First-principles data

| compound | system | theory | remark | E<sub>a</sub> from the adsorbed reactant [eV] |
|---|---|---|---|---|
| dissociation of adsorbed SiCl<sub>4</sub> into adsorbed SiCl<sub>3</sub> and Cl on the F-covered, Si-terminated NbSi<sub>2</sub>(10-12) surface (16.3 F nm⁻²) | A = 1.53 nm² | r2SCAN+rVV10//rev-vdW-DF2 | the same calculation in rev-vdW-DF2 missed its lab check on clean surfaces' barriers; the surface itself rearranges; the layer rearranges into a lower form than its reference; the layer has a lower arrangement that the search missed; the barrier may be too high, as the path starts above the reactants' lowest state; counts from the reactant's rearranged layer; the top may be too high, as its layer is in a higher form than the reactant's; may include a further rebuilding of the surface | 3.53 |
| the reaction Hf(N(CH3)2)3Cp(NH)* → Hf(HN(CH3)2)(N(CH3)2)2CpN* on Hf/N-terminated HfN(100) | - | optB88-vdW//rev-vdW-DF2 | the same calculation in rev-vdW-DF2 missed its lab check | 2.86 |